{"compound": "Ge–Si bond scission in GeH(OH)2-SiH3, a molecular model of SiGe, via acidic hydrolysis with H3O⁺ in water", "system": "3 further explicit waters, etchant at 1 mol/L, dissociative path", "method": "PBE0-D3(BJ)/SMD//B3LYP-D4", "remark": "this method missed its lab check; probably too high, as the hydronium must stay beside the bond", "Gibbs energy change ΔG for forming the prereaction complex from the separated reactants at 25 °C [kJ/mol]": 19.9, "free energy of TS1 with respect to the isolated reactants, Ge-Si rupture plus H transfer, 25 °C [kJ/mol]": 197.9, "Gibbs free energy of the intermediate (bond cleaved, nothing in its place) relative to the separated reactants at 25 °C [kJ/mol]": 145.8, "relative free energy of the product complex (PC) at 25 °C, with the sum of the isolated reactants set to zero [kJ/mol]": 10.0}
{"compound": "Si-O bond breaking by HF2⁻(aq) in SiO2 modeled as a Si(OH)2F-OSi(OH)3 cluster", "system": "no further explicit waters, etchant at 1 mol/L, associative path", "method": "PBE0-D3(BJ)/SMD//B3LYP-D4", "remark": "this method missed its lab check; with so few waters the separated reactants lie too high, so the etchant seems too reactive", "Gibbs energy change ΔG for forming the prereaction complex from the separated reactants at 25 °C [kJ/mol]": -17.4, "activation free energy from the separated reactants to the first transition state (Si–F bond formation) at 25 °C [kJ/mol]": 8.7, "G(adduct intermediate) − G(separated reactants) at 25 °C [kJ/mol]": -8.9, "free-energy change from the separated reactants to the second transition state (Si–O bond scission accompanied by hydrogen transfer) at 25 °C [kJ/mol]": 25.2, "relative free energy of the product complex (PC) at 25 °C, with the sum of the isolated reactants set to zero [kJ/mol]": -28.0}
{"compound": "attack of two HF molecules in water that cleaves the Si–O bond of Si(OH)F2-OSiH3 (a molecular model of SiO2)", "system": "3 further explicit waters, etchant at 1 mol/L, its parts already together, associative path", "method": "PBE0-D3(BJ)/SMD//B3LYP-D4", "remark": "this method missed its lab check", "Gibbs energy change ΔG for forming the prereaction complex from the separated reactants at 25 °C [kJ/mol]": 22.6}
{"compound": "Si-O bond of Si(OH)3-OC(O)CH3 (model cluster of deposited SiO2) cleaved in water by the OH⁻ ion", "system": "3 further explicit waters, etchant at 1 mol/L, associative path", "method": "PBE0-D3(BJ)/SMD//B3LYP-D4", "remark": "this method missed its lab check", "Gibbs energy change ΔG for forming the prereaction complex from the separated reactants at 25 °C [kJ/mol]": -23.9, "Gibbs energy change at 25 °C on going from the separated reactants to transition state 1 (Si-O formation accompanied by 2 H transfers) [kJ/mol]": 30.8, "G(adduct intermediate) − G(separated reactants) at 25 °C [kJ/mol]": -27.2, "Gibbs free energy change ΔG on going from the separated reactants to the second TS (Si–O scission) at 25 °C [kJ/mol]": -22.2, "relative free energy of the product complex (PC) at 25 °C, with the sum of the isolated reactants set to zero [kJ/mol]": -72.9}
{"compound": "Ge–Ge bond-breaking reaction of NH4⁺/HF2⁻ with Ge(GeH3)2(OH)-GeH3, a cluster model for germanium, in water", "system": "3 further explicit waters, etchant at 1 mol/L, its parts already together, direct path with no adduct", "method": "ωB97M-V/C-PCM//B3LYP-D4", "remark": "this method missed its lab check", "Gibbs energy change ΔG for forming the prereaction complex from the separated reactants at 25 °C [kJ/mol]": 29.0, "G_TS1 − ΣG(isolated reactants) at 25 °C (forming Ge–F and breaking Ge–Ge with H transfer) [kJ/mol]": 133.8, "ΔG(INT) relative to isolated reactants (bond cleaved, new group on central atom, T = 25 °C) [kJ/mol]": 132.0, "TS2 free energy vs. free reactants (2 H transfers, 25 °C) [kJ/mol]": 140.8, "relative free energy of the product complex (PC) at 25 °C, with the sum of the isolated reactants set to zero [kJ/mol]": 26.8}
{"compound": "aqueous cleavage of the Ge-O bond of Ge(GeH3)3-OGeH3 (a cluster model of germanium's native oxide) by H2O2 (keeping its O-O bond)", "system": "3 further explicit waters, etchant at 1 mol/L, direct path with no adduct", "method": "PBE0-D3(BJ)/SMD//B3LYP-D4", "remark": "this method missed its lab check", "Gibbs energy change ΔG for forming the prereaction complex from the separated reactants at 25 °C [kJ/mol]": 14.8, "relative free energy of the product complex (PC) at 25 °C, with the sum of the isolated reactants set to zero [kJ/mol]": 21.5}
{"compound": "aqueous reaction Sn(OH)3-OSi(OH)3 + H3PO4 (Sn–O cleavage, Sn silicate cluster model)", "system": "3 further explicit waters, etchant at 1 mol/L, a path on which the metal first binds the new group", "method": "ωB97M-V/C-PCM//B3LYP-D4", "remark": "this method missed its lab check; includes the metal's uptake of water; the metal may hold too few waters; forms with a further bridge, which can be much lower, were left out", "Gibbs energy change ΔG for forming the prereaction complex from the separated reactants at 25 °C [kJ/mol]": -39.6, "Gibbs energy of activation for TS1 measured from the separated reactants (Sn-O formation and H transfer, 25 °C) [kJ/mol]": -19.3}
{"compound": "Si-O bond breaking by HF2⁻(aq) in SiO2 modeled as a Si(OH)2F-OSiH3 cluster", "system": "1 further explicit water, etchant at 1 mol/L, associative path", "method": "r2SCAN-D4/SMD//B3LYP-D4", "remark": "this method missed its lab check; with so few waters the separated reactants lie too high, so the etchant seems too reactive", "Gibbs energy change ΔG for forming the prereaction complex from the separated reactants at 25 °C [kJ/mol]": -4.1, "activation free energy from the separated reactants to the first transition state (Si–F bond formation) at 25 °C [kJ/mol]": 15.2, "G(adduct intermediate) − G(separated reactants) at 25 °C [kJ/mol]": 2.2, "free-energy change from the separated reactants to the second transition state (Si–O bond scission accompanied by hydrogen transfer) at 25 °C [kJ/mol]": 25.5, "relative free energy of the product complex (PC) at 25 °C, with the sum of the isolated reactants set to zero [kJ/mol]": -18.4}
{"compound": "aqueous cleavage of the Si-O bond of Si(C(CH3)3)(CH3)2-OSiH3 (a cluster model of a silylated oxide or low-k film) by H3PO4", "system": "3 further explicit waters, etchant at 1 mol/L, direct path with no adduct", "method": "PBE0-D3(BJ)/SMD//B3LYP-D4", "remark": "this method missed its lab check", "Gibbs energy change ΔG for forming the prereaction complex from the separated reactants at 25 °C [kJ/mol]": 21.5, "free energy of activation (ΔG‡) measured from the separate reactants for replacing one Si-O bond by a new Si-O bond with 3 hydrogen transfers at 25 °C [kJ/mol]": 134.0, "relative free energy of the product complex (PC) at 25 °C, with the sum of the isolated reactants set to zero [kJ/mol]": 6.2}
{"compound": "attack of two HF molecules in water that cleaves the Si–O bond of Si(OSiH3)2(OH)-OH (a molecular model of SiO2)", "system": "3 further explicit waters, etchant at 1 mol/L, its parts already together, associative path", "method": "ωB97M-V/C-PCM//B3LYP-D4", "remark": "this method missed its lab check", "Gibbs energy change ΔG for forming the prereaction complex from the separated reactants at 25 °C [kJ/mol]": 39.2, "Gibbs energy of activation for TS1 measured from the separated reactants (Si-F formation and H transfer, 25 °C) [kJ/mol]": 69.9, "G(first intermediate, adduct) − G(separated reactants) at 25 °C [kJ/mol]": 53.0, "relative free energy at 25 °C of the adduct formed as the second intermediate, with the sum of the isolated reactants set to zero [kJ/mol]": 29.4, "Gibbs free energy of TS3 (Si-O bond cleavage) relative to the separated reactants at 25 °C [kJ/mol]": 34.3, "relative free energy of the product complex (PC) at 25 °C, with the sum of the isolated reactants set to zero [kJ/mol]": 9.2}
{"compound": "aqueous cleavage of the Si-N bond of Si(OPO(OH)2)(OH)2-NHSiH3 (a cluster model of nitride in phosphoric acid) by HO2⁻ (keeping its O-O bond)", "system": "3 further explicit waters, etchant at 1 mol/L, associative path", "method": "LC-ωPBE-D3(BJ)/SMD//B3LYP-D4", "remark": "this method missed its lab check", "Gibbs energy change ΔG for forming the prereaction complex from the separated reactants at 25 °C [kJ/mol]": -89.9, "Gibbs energy change at 25 °C on going from the separated reactants to transition state 1 (Si-O formation accompanied by 2 H transfers) [kJ/mol]": -38.2, "G(adduct intermediate) − G(separated reactants) at 25 °C [kJ/mol]": -78.0, "Gibbs free energy change ΔG on going from the separated reactants to the second TS (Si–N scission) at 25 °C [kJ/mol]": -57.5, "relative free energy of the product complex (PC) at 25 °C, with the sum of the isolated reactants set to zero [kJ/mol]": -97.3}
{"compound": "the aqueous cleavage of the Si-O bond of Si(CH3)2(OH)-OSiH3 (a cluster model of a low-k organosilicate) by HF with HCl", "system": "3 further explicit waters, etchant at 1 mol/L, its parts already together, associative path", "method": "ωB97M-V/C-PCM//B3LYP-D4", "remark": "this method missed its lab check", "Gibbs energy change ΔG for forming the prereaction complex from the separated reactants at 25 °C [kJ/mol]": 19.0, "Gibbs energy of activation for TS1 measured from the separated reactants (Si-F formation and H transfer, 25 °C) [kJ/mol]": 60.2, "G(first intermediate, adduct) − G(separated reactants) at 25 °C [kJ/mol]": 56.4, "Gibbs free energy change from the isolated reactants to the second transition state (hydrogen transfer) at 25 °C [kJ/mol]": 65.2, "relative free energy at 25 °C of the adduct formed as the second intermediate, with the sum of the isolated reactants set to zero [kJ/mol]": 51.0, "relative free energy of the product complex (PC) at 25 °C, with the sum of the isolated reactants set to zero [kJ/mol]": -1.8}
{"compound": "Si-H bond oxidation by H2O2 with HF in aqueous solution, SiH(GeH3)2-H cluster model of SiGe", "system": "3 further explicit waters, etchant at 1 mol/L, its parts already together, multistep oxidation", "method": "LC-ωPBE-D3(BJ)/SMD//B3LYP-D4", "remark": "this method missed its lab check", "Gibbs energy change ΔG for forming the prereaction complex from the separated reactants at 25 °C [kJ/mol]": 21.0, "Gibbs energy of activation for TS1 measured from the separated reactants (Si-O formation and H transfer, 25 °C) [kJ/mol]": 145.0, "G(adduct intermediate) − G(separated reactants) at 25 °C [kJ/mol]": 113.3, "G(TS2) − G(separated reactants) at 25 °C (TS2: H–O formation, Si–H and O–O cleavage) [kJ/mol]": 164.5, "relative free energy of the product complex (PC) at 25 °C, with the sum of the isolated reactants set to zero [kJ/mol]": -391.9}
{"compound": "aqueous scission of the aluminum–nitrogen bond in Al(OH)F(H2O)-NHAl(OH)2(H2O) (a molecular model for AlN) by HF in the presence of H3O⁺", "system": "3 further explicit waters, etchant at 1 mol/L, its parts already together, a path on which the metal first binds the new group", "method": "ωB97M-V/C-PCM//B3LYP-D4", "remark": "this method missed its lab check; includes the metal's uptake of water; the metal may hold too few waters; forms with a further bridge, which can be much lower, were left out", "Gibbs energy change ΔG for forming the prereaction complex from the separated reactants at 25 °C [kJ/mol]": -77.3, "activation free energy from the separated reactants to the first transition state (Al–F bond formation) at 25 °C [kJ/mol]": -63.2, "G_rel of the intermediate after coordination of a new non-water ligand to the metal and before bond cleavage (25 °C, reference: separated reactants) [kJ/mol]": -102.8, "Gibbs free energy change ΔG on going from the separated reactants to the second TS (Al–N scission) at 25 °C [kJ/mol]": -48.1, "relative free energy of the product complex (PC) at 25 °C, with the sum of the isolated reactants set to zero [kJ/mol]": -173.6}
{"compound": "rupture of the silicon–oxygen bond of the low-k organosilicate model compound Si(OSiH3)(CH3)2-OSiH3 by the H2PO4⁻ anion in an aqueous medium", "system": "3 further explicit waters, etchant at 1 mol/L, associative path", "method": "PBE0-D3(BJ)/SMD//B3LYP-D4", "remark": "this method missed its lab check", "Gibbs energy change ΔG for forming the prereaction complex from the separated reactants at 25 °C [kJ/mol]": 23.8, "G(adduct intermediate) − G(separated reactants) at 25 °C [kJ/mol]": 80.8, "free-energy change from the separated reactants to the second transition state (Si–O bond scission accompanied by hydrogen transfer) at 25 °C [kJ/mol]": 83.7, "relative free energy of the product complex (PC) at 25 °C, with the sum of the isolated reactants set to zero [kJ/mol]": 16.3}
{"compound": "cleavage of the SiF2-Si back bond (the Si-Si bond) by water with NH3 as helper on an edge of a ten-atom Si cluster capped with H, representing a Si(100) face, in aqueous solution", "system": "3 further explicit waters, etchant at 1 mol/L, associative path", "method": "ωB97M-V/SMD//B3LYP-D4", "remark": "this method missed its lab check", "Gibbs energy change ΔG for forming the prereaction complex from the separated reactants at 25 °C [kJ/mol]": 29.0, "activation free energy from the separated reactants to the first transition state (Si–O bond formation) at 25 °C [kJ/mol]": 29.2, "G(first intermediate, adduct) − G(separated reactants) at 25 °C [kJ/mol]": 14.8, "Gibbs free energy change from the isolated reactants to the second transition state (hydrogen transfer) at 25 °C [kJ/mol]": 16.9, "relative free energy at 25 °C of the adduct formed as the second intermediate, with the sum of the isolated reactants set to zero [kJ/mol]": -23.5, "ΔG(TS3) vs. separated reactants, Si–Si bond breaking, T = 25 °C [kJ/mol]": 4.9}
{"compound": "bond-breaking attack by aqueous HF, with H3O⁺ present, on the Hf–O bond of the Hf-silicate model cluster HfF3–OSi(OH)3", "system": "3 further explicit waters, etchant at 1 mol/L, its parts already together, a path on which the metal first binds the new group", "method": "ωB97M-V/SMD//B3LYP-D4", "remark": "this method missed its lab check; includes the metal's uptake of water; the metal may hold too few waters; forms with a further bridge, which can be much lower, were left out", "Gibbs energy change ΔG for forming the prereaction complex from the separated reactants at 25 °C [kJ/mol]": -66.5, "Gibbs energy of activation for TS1 measured from the separated reactants (Hf-F formation and H transfer, 25 °C) [kJ/mol]": -40.3, "G_rel of the intermediate after coordination of a new non-water ligand to the metal and before bond cleavage (25 °C, reference: separated reactants) [kJ/mol]": -78.4, "Gibbs free energy change ΔG on going from the separated reactants to the second TS (Hf–O scission) at 25 °C [kJ/mol]": -67.6, "relative free energy of the product complex (PC) at 25 °C, with the sum of the isolated reactants set to zero [kJ/mol]": -86.9}
{"compound": "Ge–Si bond cleavage in GeH(SiH3)(OH)-SiH3 (SiGe cluster model) by HF2⁻ and NH4⁺ in aqueous solution", "system": "3 further explicit waters, etchant at 1 mol/L, its parts already together, direct path with no adduct", "method": "PBE0-D3(BJ)/SMD//B3LYP-D4", "remark": "this method missed its lab check", "Gibbs energy change ΔG for forming the prereaction complex from the separated reactants at 25 °C [kJ/mol]": 22.1, "ΔG(TS) vs. isolated reactants at 25 °C (Ge–F formation, Ge–Si scission, 2 H transfers) [kJ/mol]": 141.9, "relative free energy of the product complex (PC) at 25 °C, with the sum of the isolated reactants set to zero [kJ/mol]": 6.7}
{"compound": "Si-Ge bond breaking by H2O in the water-solvated SiH2(GeH3)-GeH3 cluster model of SiGe", "system": "2 further explicit waters, in pure water, direct path with no adduct", "method": "LC-ωPBE-D3(BJ)/SMD//B3LYP-D4", "remark": "this method missed its lab check", "Gibbs energy change ΔG for forming the prereaction complex from the separated reactants at 25 °C [kJ/mol]": 18.8, "ΔG(INT) relative to isolated reactants (bond cleaved, new group on central atom, T = 25 °C) [kJ/mol]": 125.6, "relative free energy of the product complex (PC) at 25 °C, with the sum of the isolated reactants set to zero [kJ/mol]": -24.9}
{"compound": "Si-Si scission by F⁻(aq) (Si model cluster: SiH2(SiH3)-SiH3)", "system": "2 further explicit waters, etchant at 1 mol/L, associative path", "method": "LC-ωPBE-D3(BJ)/SMD//B3LYP-D4", "remark": "this method missed its lab check", "Gibbs energy change ΔG for forming the prereaction complex from the separated reactants at 25 °C [kJ/mol]": 32.4, "activation free energy from the separated reactants to the first transition state (Si–F bond formation) at 25 °C [kJ/mol]": 56.2, "G(first intermediate, adduct) − G(separated reactants) at 25 °C [kJ/mol]": 49.5, "G(INT2) − G(separated reactants) at 25 °C (bond broken, new group on the center) [kJ/mol]": 102.9, "ΔG‡ of TS3 for Si–O formation with H transfer at 25 °C, measured from the separated reactants [kJ/mol]": 101.0, "relative free energy of the product complex (PC) at 25 °C, with the sum of the isolated reactants set to zero [kJ/mol]": -25.2}
{"compound": "the aqueous cleavage of the Hf-O bond of Hf(OH)3-OHf(OH)3 (a cluster model of HfO2) by F⁻", "system": "4 further explicit waters, etchant at 1 mol/L, a path on which the metal first binds the new group", "method": "ωB97M-V/C-PCM//B3LYP-D4", "remark": "this method missed its lab check; includes the metal's uptake of water; the metal may hold too few waters; forms with a further bridge, which can be much lower, were left out", "Gibbs energy change ΔG for forming the prereaction complex from the separated reactants at 25 °C [kJ/mol]": -154.1, "activation free energy from the separated reactants to the first transition state (Hf–F bond formation) at 25 °C [kJ/mol]": -129.5, "G_rel of the intermediate after coordination of a new non-water ligand to the metal and before bond cleavage (25 °C, reference: separated reactants) [kJ/mol]": -206.8, "Gibbs free energy change ΔG on going from the separated reactants to the second TS (Hf–O scission) at 25 °C [kJ/mol]": -149.6, "relative free energy of the product complex (PC) at 25 °C, with the sum of the isolated reactants set to zero [kJ/mol]": -188.2}
{"compound": "acid (H3O⁺) hydrolysis of the Zr–O bond of the Zr silicate cluster model ZrF3–OSi(OH)3 in water", "system": "3 further explicit waters, etchant at 1 mol/L, hydrolysis", "method": "ωB97M-V/SMD//B3LYP-D4", "remark": "this method missed its lab check; includes the metal's uptake of water; the metal may hold too few waters; forms with a further bridge, which can be much lower, were left out", "Gibbs energy change ΔG for forming the prereaction complex from the separated reactants at 25 °C [kJ/mol]": -42.4, "free energy change from the separate reactants to the Zr-O bond-breaking transition state at 25 °C [kJ/mol]": -37.8, "relative free energy of the product complex (PC) at 25 °C, with the sum of the isolated reactants set to zero [kJ/mol]": -50.6}
{"compound": "aqueous-phase scission of the Si-C linkage by HF in the Si(CH3)(OH)2-CH3 cluster representing a low-κ SiCOH dielectric", "system": "3 further explicit waters, etchant at 1 mol/L, dissociative path", "method": "ωB97M-V/C-PCM//B3LYP-D4", "remark": "this method missed its lab check", "Gibbs energy change ΔG for forming the prereaction complex from the separated reactants at 25 °C [kJ/mol]": 19.8, "Gibbs energy of the first transition state relative to the separated reactants (Si-C breaks and 3 H transfers, 25 °C) [kJ/mol]": 168.7, "Gibbs free energy of the intermediate (bond cleaved, nothing in its place) relative to the separated reactants at 25 °C [kJ/mol]": 116.0, "relative free energy of the product complex (PC) at 25 °C, with the sum of the isolated reactants set to zero [kJ/mol]": -99.3}
{"compound": "aq. Br2 oxidation of InCl2(H2O)-SbH2 (In-Sb bond, InSb cluster model)", "system": "3 further explicit waters, etchant at 1 mol/L, multistep oxidation", "method": "r2SCAN-D4/SMD//B3LYP-D4", "remark": "this method missed its lab check; includes the metal's uptake of water; the metal may hold too few waters", "Gibbs energy change ΔG for forming the prereaction complex from the separated reactants at 25 °C [kJ/mol]": 12.9, "Gibbs energy of the intermediate relative to the separated reactants (with the bond whole and no new group other than water on the metal after the oxidant has split, 25 °C) [kJ/mol]": -178.3, "relative free energy of the product complex (PC) at 25 °C, with the sum of the isolated reactants set to zero [kJ/mol]": -221.9}
{"compound": "reaction of the NH2O⁻ ion with GeH(SiH3)2-H (a cluster model of SiGe) in water that breaks the Ge-H bond", "system": "3 further explicit waters, etchant at 1 mol/L, direct path with no adduct", "method": "LC-ωPBE-D3(BJ)/SMD//B3LYP-D4", "remark": "this method missed its lab check", "Gibbs energy change ΔG for forming the prereaction complex from the separated reactants at 25 °C [kJ/mol]": 27.4, "free energy barrier measured from the isolated reactants at 25 °C for forming Ge–O and breaking Ge–H with 2 H transfers [kJ/mol]": 129.3, "relative free energy of the product complex (PC) at 25 °C, with the sum of the isolated reactants set to zero [kJ/mol]": 36.7}
{"compound": "aqueous cleavage of the Si-C bond of Si(OH)-CH2 at a corner of the cage Si4(CH2)6, whose other corners bear H (a cluster model of SiC) by water", "system": "3 further explicit waters, in pure water, dissociative path", "method": "PBE0-D3(BJ)/SMD//B3LYP-D4", "remark": "this method missed its lab check", "Gibbs energy change ΔG for forming the prereaction complex from the separated reactants at 25 °C [kJ/mol]": 13.6, "Gibbs energy of the first transition state relative to the separated reactants (Si-C breaks and 3 H transfers, 25 °C) [kJ/mol]": 194.8, "Gibbs free energy of the intermediate (bond cleaved, nothing in its place) relative to the separated reactants at 25 °C [kJ/mol]": 102.1, "relative free energy of the product complex (PC) at 25 °C, with the sum of the isolated reactants set to zero [kJ/mol]": -48.6}
{"compound": "Si-N bond scission by aqueous HF in Si(OH)3-NH2 (a model cluster for Si3N4)", "system": "no further explicit waters, etchant at 1 mol/L, associative path", "method": "ωB97M-V/C-PCM//B3LYP-D4", "remark": "this method missed its lab check", "Gibbs energy change ΔG for forming the prereaction complex from the separated reactants at 25 °C [kJ/mol]": 5.7, "activation free energy from the separated reactants to the first transition state (Si–F bond formation) at 25 °C [kJ/mol]": 19.8, "G(adduct intermediate) − G(separated reactants) at 25 °C [kJ/mol]": -71.1, "Gibbs free energy change ΔG on going from the separated reactants to the second TS (Si–N scission) at 25 °C [kJ/mol]": -55.9, "relative free energy of the product complex (PC) at 25 °C, with the sum of the isolated reactants set to zero [kJ/mol]": -60.3}
{"compound": "Zr-O bond breaking by HF2⁻(aq) in ZrO2 modeled as a Zr(OH)3-OZr(OH)3 cluster", "system": "3 further explicit waters, etchant at 1 mol/L, a path on which the metal first binds the new group", "method": "ωB97M-V/SMD//B3LYP-D4", "remark": "this method missed its lab check; includes the metal's uptake of water; the metal may hold too few waters; forms with a further bridge, which can be much lower, were left out", "Gibbs energy change ΔG for forming the prereaction complex from the separated reactants at 25 °C [kJ/mol]": -58.3, "activation free energy from the separated reactants to the first transition state (Zr–F bond formation) at 25 °C [kJ/mol]": -43.3, "ΔG for forming the first intermediate, with the bond unbroken and a new non-water ligand on the metal, from the separate reactants at 25 °C [kJ/mol]": -118.1, "relative free energy of TS2 at 25 °C (Zr-F bond formation, separated reactants taken as zero) [kJ/mol]": -84.6, "ΔG(separated reactants → Int2) at 25 °C, with the bond still intact and a new ligand other than water on the metal [kJ/mol]": -155.7, "Gibbs energy of the third transition state relative to the separated reactants (Zr-O forms and Zr-O breaks, 25 °C) [kJ/mol]": -106.3}
{"compound": "In–P bond scission in In(OH)2(H2O)-PH2, a molecular model of InP, via acidic hydrolysis with H3O⁺ in water", "system": "2 further explicit waters, etchant at 1 mol/L, hydrolysis", "method": "ωB97M-V/C-PCM//B3LYP-D4", "remark": "this method missed its lab check; includes the metal's uptake of water; the metal may hold too few waters", "Gibbs energy change ΔG for forming the prereaction complex from the separated reactants at 25 °C [kJ/mol]": -69.9, "ΔG(TS1) relative to reactants at infinite separation, 3 H transfers, 25 °C [kJ/mol]": 26.8, "relative Gibbs free energy of the intermediate at 25 °C (bond not yet cleaved, nothing new on the metal centre apart from water, separated reactants = 0) [kJ/mol]": -35.4, "Gibbs free energy change ΔG on going from the separated reactants to the second TS (In–P scission) at 25 °C [kJ/mol]": -11.9, "relative free energy of the product complex (PC) at 25 °C, with the sum of the isolated reactants set to zero [kJ/mol]": -33.8}
{"compound": "oxidation of the Ge–Si bond in GeH(OH)2-SiH3 (a cluster model of SiGe) by aqueous H2O2 in the presence of HF", "system": "3 further explicit waters, etchant at 1 mol/L, its parts already together, multistep oxidation", "method": "LC-ωPBE-D3(BJ)/SMD//B3LYP-D4", "remark": "this method missed its lab check", "Gibbs energy change ΔG for forming the prereaction complex from the separated reactants at 25 °C [kJ/mol]": 10.9, "Gibbs energy of the first transition state relative to the separated reactants (Si-F forms, Ge-Si breaks and 4 H transfers, 25 °C) [kJ/mol]": 50.5, "Gibbs energy of the first intermediate relative to the separated reactants (with the bond broken and nothing in its place, 25 °C) [kJ/mol]": 35.8, "ΔG(separated reactants → intermediate 2) at 25 °C (bond cleavage with no replacement) [kJ/mol]": 29.1, "Gibbs free energy change at 25 °C from the separated reactants to the third transition state (2 H transfers) [kJ/mol]": 35.6, "relative free energy of intermediate 3 with respect to the isolated reactants (bond broken and not replaced, at 25 °C) [kJ/mol]": 33.4}
{"compound": "Si–N bond-breaking reaction of the SiCN model cluster Si(CH2SiH3)(OH)2-NHSiH3 with HO2⁻ (O–O bond retained) in water", "system": "3 further explicit waters, etchant at 1 mol/L, associative path", "method": "PBE0-D3(BJ)/SMD//B3LYP-D4", "remark": "this method missed its lab check", "Gibbs energy change ΔG for forming the prereaction complex from the separated reactants at 25 °C [kJ/mol]": -13.2, "activation free energy from the separated reactants to the first transition state (Si–O bond formation) at 25 °C [kJ/mol]": 34.8, "G(first intermediate, adduct) − G(separated reactants) at 25 °C [kJ/mol]": 24.7, "Gibbs free energy change from the isolated reactants to the second transition state (hydrogen transfer) at 25 °C [kJ/mol]": 47.6, "relative free energy at 25 °C of the adduct formed as the second intermediate, with the sum of the isolated reactants set to zero [kJ/mol]": 33.1, "Gibbs free energy of TS3 (Si-N bond cleavage and H transfer) relative to the separated reactants at 25 °C [kJ/mol]": 36.2}
{"compound": "aqueous-phase attack of the HF2⁻ ion that cleaves the Si–N bond of Si(NH2)2(OH)-NHSiH3 (a cluster representing silicon nitride)", "system": "1 further explicit water, etchant at 1 mol/L, associative path", "method": "ωB97M-V/SMD//B3LYP-D4", "remark": "this method missed its lab check; with so few waters the separated reactants lie too high, so the etchant seems too reactive", "Gibbs energy change ΔG for forming the prereaction complex from the separated reactants at 25 °C [kJ/mol]": 15.3, "activation free energy from the separated reactants to the first transition state (Si–F bond formation) at 25 °C [kJ/mol]": 52.9, "G(first intermediate, adduct) − G(separated reactants) at 25 °C [kJ/mol]": -16.0, "Gibbs free energy change from the isolated reactants to the second transition state (hydrogen transfer) at 25 °C [kJ/mol]": 53.6, "relative free energy at 25 °C of the adduct formed as the second intermediate, with the sum of the isolated reactants set to zero [kJ/mol]": 50.9, "Gibbs energy ΔG of transition state 3 (hydrogen transfer step) with respect to infinitely separated reactants at 25 °C [kJ/mol]": 51.4}